Task: estimate the r2SCAN with HSE06 band edges result for germanium-site lithium in quartz-type germania.
Answer: most positive stable charge state 3 e and lowest stable charge state -3 e